Computed values

[r²SCAN] C11b MoSi2 with B substituted on Si sites at the (112)[1-10] symmetric tilt grain boundary, solute replacing Si at 2.8 Å from the GB plane, coverage of 1 atom per 0.82 nm² (remark: not checked against measurements): impurity segregation energy with respect to a substitutional lattice site in bulk MoSi2 (negative if bound) = 0.16 eV